Calculated properties

At the DD-PBE0 on HSE06 geometries level, the (W<sub>Hf</sub> + V<sub>O</sub>) complex in hafnium zirconate (HfZrO<sub>4</sub>) (Pc, monoclinic) (polar orthorhombic phase, Hf and Zr in alternate (001) planes, charge +3, spin 1/2, on the O site with 2 Hf and 2 Zr at a mean 2.19 Å, about C1 symmetry, nucleus: O with 1 W at 1.98 Å and 2 Zr at 2.08 to 2.21 Å, 1.98 Å from the atom with the most spin) (remark: the sign means little, as η is near 1) shows a quadrupole coupling eQVzz/h of ¹⁷O of 2.77 MHz.
According to RPBE//r2SCAN+rVV10, the reaction Cu* + HfCl4(g) → [1 Hf in Cu's place, with 3 Cl adsorbed]* + CuCl(g) at a top Cu atom (originally bonded to 1 O) on Cu<sub>2</sub>O(111) at zero adsorbate coverage (lateral cell area of 1.24 nm²) (remark: not checked against measurements; a state may be metastable) has a reaction energy of the conversion of -0.24 eV.
According to r²SCAN, an O atom (bonded to 1 In, 1 Ga and 1 Zn; 2.78 Å from the defect) at an O vacancy with one H 3.4 Å away (charge -1; as H on metal; the missing O was bonded to 3 In and 1 Ga; the metals nearest to the vacant site are Ga at 1.5 Å, Zn at 1.9 Å, Ga at 2.2 Å, Zn at 3.2 Å and Ga at 3.3 Å) in InGaZnO<sub>4</sub> in the amorphous phase (remark: not checked against measurements; a learned potential made the glass; metals trap two of the electrons, and in HSE06 such forms are almost never as stable as charge +1; without the cell's charged background, about 0.2 eV higher per unit of positive charge; with the core hole its sign may differ) has an initial-state O 1s binding-energy shift (relative to its element's mean in the defect-free film) of -0.45 eV and an initial-state O 1s binding-energy shift (relative to the same atom without the defect) of -0.12 eV.
According to r²SCAN, Ti substituting for Ru at the Σ7 (321)[-111] symmetric tilt grain boundary in CsCl-type RuAl (substituting for Ru 2.9 Å from the boundary plane, one solute atom per 1.00 nm²) (remark: not checked against measurements) has a segregation energy from a substitutional site in bulk RuAl (negative if bound) of -0.36 eV.
At the r2SCAN+rVV10 level, the band of the bend of OH bonded to Si (mixed with the Si-O stretch of OH bonded to Si; the higher in wavenumber of 2 such; one mode per cell) at the reacting site after the step O-HfI3* + H2S → O-HfI2(SH)* + HI (earlier: HfI4 binds at O-H and loses I as HI) on OH-terminated α-cristobalite SiO<sub>2</sub>(101) with 4.9 single Si-OH groups per nm² (lateral cell size 1.6 nm²) (remark: such values missed their lab check in r2SCAN+rVV10; the product may have lower forms) shows a harmonic wavenumber of 1003 cm-1.
At the HSE06 band edges on the r2SCAN+rVV10 line-up level, a shorted capacitor of polar (Pca21) HfO2 (001) between N-ended TiN(111) electrodes (8 cation planes thick, rock-salt TiN strained to fit the film, abrupt single-domain model, polarization counted from cubic fluorite) (remark: this method missed its lab check; an electrode reconstructed) shows an electron barrier (interface that the polarization points away from) of 3.34 eV, an electron barrier (interface that the polarization points toward) of 5.23 eV, a hole barrier (interface that the polarization points away from) of 2.91 eV and a hole barrier (interface that the polarization points toward) of 1.01 eV.
According to harmonic transition-state theory on optB88-vdW//rev-vdW-DF2, the reaction Rh(EtCp)(chd)* → Rh(cyclo[C(CHCH3)CHCHCHCH])(chd)* + H* on Rh(111) precovered with 7.6 O per nm² (1.57 nm² cell, chd: 1,3-cyclohexadiene) (remark: the same calculation in rev-vdW-DF2 missed its lab check on clean surfaces' barriers; the layer has a lower arrangement that the search missed; the barrier may be too high, as the path starts above the reactants' lowest state; counts from the reactant's rearranged layer; the top may be too high, as its layer is in a higher form than the reactant's; the search may have missed a lower arrangement of the layer; any barrier to entering the layer is left out; may be too fast, as any rise to the separated fragments isn't counted) has a log10 of the reaction probability per collision from the gas (300 °C, if the layer doesn't block it) of -0.3.
At the PBEsol level, Mo substituting for Al at the coincidence interface of NiAl(110) with bcc Ta(110) (solute coverage 1 atom per 0.70 nm², 2:3 coincidence cell, 0° rotation, Ta strained 0.1% and 0.1%) (remark: the same calculation in r2SCAN missed its lab check; an idealized interface, with no sites tried inside the Ta; the conductor would break within itself first) shows a Rice-Wang change in the work of separation per solute atom (negative if embrittling) (solute on the Ta fracture surface) of 2.40 eV.
At the r2SCAN-D4/SMD//B3LYP-D4 level, wet-chemical scission of the organosilicate low-k model compound Si(CH<sub>3</sub>)<sub>2</sub>(OH)–OSiH<sub>3</sub> at its Si–O bond by OH⁻ plus N(CH<sub>3</sub>)<sub>4</sub>⁺ in aqueous medium (explicit solvation by 3 extra waters, 1 molar etchant in preassociated form, associative channel) (remark: this method missed its lab check) shows a Gibbs energy barrier at 25 °C (largest rise from the reactants or any minimum reached first) of 64.4 kJ/mol and a log10 of the Eyring rate per bond in s⁻¹ (25 °C, 1 mol/L of preassociated etchant) of 1.5.
At the r2SCAN+rVV10 on rescaled r2SCAN geometries level, interstitial Cl in TiAl (P4/mmm) (most stable site, Cl next to 1 Al and 4 Ti, host Al displaced off the lattice sites, Cl taken from HCl with release of H2) (remark: not checked against measurements; run without spin, though r2SCAN would give the crystal moments) shows a solution energy (without zero-point energy) of 2.88 eV and a solution energy (with zero-point energy from r2SCAN) of 2.90 eV.
At the PBEsol on r2SCAN geometries level, Re<sub>Sc</sub> in intermetallic ScAl (Pm-3m, cubic) (chemical-potential range limited by precipitation of the pure elements or by vacancies forming spontaneously, without other compounds as competing phases) (remark: not checked against measurements) shows a solution energy (Sc-rich, Re from bulk Re) of 1.89 eV and a solution energy (Al-rich, Re from bulk Re) of 0.96 eV.
At the HSE06 level, an O atom (bonded to 2 Si at 1.65 Å with an angle of 127°; 2.5 Å from the defect's centre; 1.4 Å into the Si0.5Ge0.5 from the interface) at interstitial H (charge 0; spin moment 1 μB; 0.6 Å into the amorphous SiO2 from the interface) in a stack of SiO2 on Si0.5Ge0.5(001) strained to Si (remark: one small model of the interface; the alloy is an ordered stand-in; includes a wider rearrangement of the stack) shows an intrinsic-atomic-orbital (IAO) charge of O (ground state) of -0.89 e.
According to PBEsol ΔSCF on HSE06 geometries, an O atom (bonded to 2 Zn at 1.97 to 2.09 Å and 1 In at 2.18 Å; 3.8 Å from the defect's centre; 6.9 Å into the amorphous InGaZn4O7 from the interface) at N on O's site with added H (charge 0; 6.8 Å into the amorphous InGaZn4O7 from the interface) in a stack of a-Al<sub>2</sub>O<sub>3</sub>/a-InGaZn<sub>4</sub>O<sub>7</sub> stack (remark: atoms' shifts narrowly missed their lab check; one small model of the interface; includes a wider rearrangement of the stack) has a core-level O 1s binding-energy shift (relative to the same atom without the defect) of -0.04 eV, an initial-state part of the O 1s shift (relative to the same atom without the defect) of 0.07 eV and a final-state (screening) part of the O 1s shift (relative to the same atom without the defect) of -0.11 eV.
According to optB88-vdW//rev-vdW-DF2, the reaction Cu(P(CH3)3)(acac)(g) + 11/2 O3(g) → Cu(s) + CH3C(O)CHO(g) + P(CH3)3(g) + 2 CO2(g) + 11/2 O2(g) + 3/2 H2O(g) (acac: acetylacetonate) (remark: this method missed its lab check, putting depositions too far uphill) has an electronic reaction energy of -17.49 eV, a reaction free energy with each gas at 1 bar (200 °C) of -20.67 eV, a reaction free energy with each gas at 1 bar (300 °C) of -21.33 eV and a reaction free energy with each gas at 1 bar (400 °C) of -21.97 eV.
At the r2SCAN ΔSCF on HSE06 geometries level, an In atom (bonded to 5 O at 2.09 to 2.25 Å; 2.4 Å from the defect's centre; 0.5 Å into the amorphous In3GaZn2O8 from the interface) at an O vacancy with added 2 H (charge +4; 2.1 Å into the amorphous In3GaZn2O8 from the interface) in a stack of a-HfO<sub>2</sub>/a-In<sub>3</sub>GaZn<sub>2</sub>O<sub>8</sub> stack (remark: atoms' shifts narrowly missed their lab check; one small model of the interface; includes a wider rearrangement of the stack; the passivant doesn't stay bonded at the defect) shows a core-level In 3d binding-energy shift (relative to the same atom without the defect) of 1.35 eV.
According to r2SCAN on HSE06 geometries, the (Si<sub>Ga</sub> + V<sub>P</sub>) complex in zinc-blende gallium monophosphide (charge -1, spin 1/2, about C1 symmetry, nucleus: P with 4 Ga at 2.35 to 2.40 Å, 2.4 Å from the atom with the most spin, mean of 2 alike) (remark: a lower, rearranged state exists; the isotropic part lacks core polarization) has an isotropic ³¹P hyperfine coupling a of 104 MHz and an axial ³¹P hyperfine coupling b (A∥ = a + 2b) of 12.0 MHz.
At the r²SCAN level, Ga on As's site next to a vacancy of As in zinc-blende GaAs (F-43m) (charge -1) (remark: such values missed their lab check; one k-point can split like atoms by about 0.3 eV) shows an initial-state As 3d binding-energy shift from the perfect crystal (one atom 3.3 Å from the defect's centre) of -0.27 eV, an initial-state As 3d binding-energy shift from the perfect crystal (one atom 3.5 Å from the defect's centre) of -0.13 eV, an initial-state As 3d binding-energy shift from the perfect crystal (one atom 4.4 Å from the defect's centre) of -0.23 eV, an initial-state As 3d binding-energy shift from the perfect crystal (one atom 4.5 Å from the defect's centre) of -0.36 eV, an initial-state As 3d binding-energy shift from the perfect crystal (one atom 5.1 Å from the defect's centre) of -0.09 eV and an initial-state As 3d binding-energy shift from the perfect crystal (one atom 5.2 Å from the defect's centre) of -0.17 eV.
According to RPBE, the W atom adsorbed on the Si/W-terminated C11b-WSi<sub>2</sub>(110) surface (bulk-terminated surface) (remark: the same calculation in r2SCAN missed its lab check on pure metals' adatoms; its lowest form is W on Si's site plus Si adatom; this ideal face wouldn't be stable in equilibrium) has a migration barrier (along [-110]) of 2.13 eV, a migration barrier counted from the lowest metastable state on its path (along [-110]) of 0.36 eV, a migration barrier (across [-110]) of 2.09 eV and a migration barrier counted from the lowest metastable state on its path (across [-110]) of 0.32 eV.
At the r²SCAN level, interstitial H in amorphous In-W oxide (In:W = 5:1) (charge -1, as a hydroxyl whose O is bonded to In at 2.17 Å, In at 2.24 Å, In at 2.45 Å, with the next O 1.67 Å from H) (remark: a learned potential made the glass; this method's wavenumbers just missed their lab check) shows a harmonic O-H stretch wavenumber of 2836 cm-1, a O-H bond length of 1.010 Å and a Bader charge of H of 0.62 e.
At the r²SCAN level, the recoil ejection of Zr from the surface of rearranged form of bare monoclinic ZrO2(001) (kick along the outward normal to the Zr atom, which has 5 Zr-O bonds to the surface and lies 0.92 Å below the highest atom, 1.07 nm² cell at 0 K) (remark: not checked against measurements; the free atom's calculated spin isn't the real one's) shows a frozen-atom removal energy (to take neutral Zr far away with every atom frozen) of 22.19 eV.
According to TASK, substitutional carbon (C_O) near the interface in an amorphous Al<sub>2</sub>O<sub>3</sub>-on-InGa<sub>3</sub>Zn<sub>2</sub>O<sub>8</sub> stack, both layers amorphous (d<sub>int</sub> = 1.0 Å (in a-InGa<sub>3</sub>Zn<sub>2</sub>O<sub>8</sub>, from interface #1)) (remark: one site in one model; the glass itself may hold the carrier; includes a wider rearrangement of the stack; an unsure charge correction; the same calculation in HSE06 missed its lab check) has a transition level above valence band of amorphous InGa3Zn2O8 (+6/0) of 2.07 eV.
According to HSE06, V<sub>Al</sub> in rhombohedral lanthanum aluminium oxide (R-3c, rhombohedral) (net spin moment: 2 μB for charge +1, 1 μB for charge 0, metastable defect configuration for charge 0) (remark: the same atoms are lower as another defect) has a mass-weighted displacement ΔQ between the charge states (+1/0) of 3.79 amu^½ Å and a largest displacement of an atom between the charge states (+1/0) of 0.32 Å.
At the HSE06 ΔSCF on r2SCAN geometries level, an O atom (neighbours Ga at 1.81 Å (which has 4 O), Ga at 2.01 Å (6 O), In at 2.22 Å (3 O); 3.68 Å from the defect) at an O vacancy holding one H (charge -1; as H on metal; the missing O was bonded to 1 In and 2 Ga; nearest metals Ga at 1.6 Å, Ga at 2.0 Å, In at 2.2 Å, Ga at 3.3 Å and Ga at 3.3 Å) in a-In-Ga-O (cation ratio In:Ga = 1:5) (remark: not checked against measurements; a learned potential made the glass; metals trap two of the electrons, and in HSE06 such forms are almost never as stable as charge +1; without the cell's charged background, about 0.2 eV higher per unit of positive charge) shows a core-level O 1s binding-energy shift (relative to its element's mean in the defect-free film) of -0.77 eV.
According to HSE06-D3(BJ)//r2SCAN+rVV10, the reaction GaEt3 → GaEt2* + Et* (dissociative adsorption) on bare Si(100), with buckled dimers (p(2×2)) (1.18 nm² cell) (remark: not checked against measurements) has an adsorption energy before reaction (negative if bound) of -1.40 eV, a reaction energy (from the separated reactants to the product) of -3.29 eV and a reaction energy (from the separated reactants to the product, at the best site found) of -3.37 eV.
According to ωB97X-D3(BJ), the gas-phase silylation MoH2(EtCp)2 + SiH4 → MoH(EtCp)2(SiH3) + H2 has a Mo-H distance (reacting bond in the first reactant) of 1.67 Å, a Mo-H Mayer bond order (reacting bond in the first reactant) of 0.84, a Hirshfeld charge on the Mo in the first reactant of 0.35 e, a H-Si distance (reacting bond in the second reactant) of 1.48 Å and a H-Si Mayer bond order (reacting bond in the second reactant) of 0.96.
According to binary-encounter-Bethe (BEB) theory on G0W0 levels//ωB97X-D3(BJ), gaseous TaO(NH2)2 (name: diamidooxotantalum) (remark: not checked against measurements) has a peak total electron-impact ionization cross section of 12.6 Å² and an electron energy at the peak of the ionization cross section of 76 eV.
According to CCSD(T)//ωB97X-D3(BJ) (ωB97X-V for some structures), the gas-phase oxidative addition of GeH<sub>4</sub> to Ru(C<sub>6</sub>H<sub>6</sub>) to form RuH(C<sub>6</sub>H<sub>6</sub>)(GeH<sub>3</sub>) (remark: the same calculation in ωB97M-V missed its lab check on transition metals' reaction enthalpies) has a reaction enthalpy at 298 K of -194.0 kJ/mol.
At the optB88-vdW//rev-vdW-DF2 level, the reaction Sc(acac)3* → Sc(CH3C(O)CHC(CH2)O)(acac)2* + H* on Al/Sc-terminated Al3Sc(111) precovered with 3.4 C2H5 per nm² (2.03 nm² cell, acac: acetylacetonate) (remark: the same calculation in rev-vdW-DF2 missed its lab check on clean surfaces' barriers) shows an energy of the transition state less that on the clean surface, both relative to the gas of 1.63 eV.
At the PBE0-D3(BJ)//ωB97X-D3(BJ) level, the protolytic elimination of HCl from BCl<sub>3</sub> + CH<sub>3</sub>SH to form BCl<sub>2</sub>SCH<sub>3</sub> in the gas phase (remark: the same calculation in ωB97M-V missed its lab check on activation energies) shows an activation enthalpy at 298 K (from separated reactants, singlet path) of 44.2 kJ/mol.
According to ωB97X-D3(BJ), the reactant complex of the gas-phase ligand exchange Ni(acac)2 + AlH(CH3)2 → NiH(acac) + Al(acac)(CH3)2 (triplet; acac: acetylacetonate) (remark: a ground state's spin is unsure) has an entropy at 298 K and 1 bar relative to the separated reactants of -193.2 J/(mol K).
At the HSE06 on r2SCAN geometries level, SiC (polytype 4H, P63mc) with 7.6×10²⁰ cm⁻³ of Be impurities at 1.56% occupancy of the C sublattice (charge-neutral periodic doping, quasicubic site bonded to 4 silicon atoms, cell fixed to the undoped r2SCAN lattice, dopant site symmetry 3m, no spin-orbit interaction) (remark: not checked against measurements; another form is close in energy, and other methods may prefer it) shows a shift of the conduction band edge on doping (aligned at the host's cores) of 0.065 eV, a spectral weight kept by the conduction band edge of 97 %, a share of the conduction band edge on Be of 0.7 % and a spin splitting of the conduction band edge (minority minus majority) of 0.026 eV.
At the DLPNO-CCSD(T)/CBS//B3LYP-D4 plus ωB97M-V/SMD solvation level, the aqueous cleavage of the Si-Sb bond of SiF3-SbH2 (a cluster model of antimony-doped silicon) by F⁻ (3 further explicit waters, etchant at 1 mol/L, associative path) (remark: this method missed its lab check) shows a Gibbs energy of the fourth transition state relative to the separated reactants (H transfer, 25 °C) of -5.1 kJ/mol and a Gibbs energy of the product complex relative to the separated reactants (25 °C) of -101.5 kJ/mol.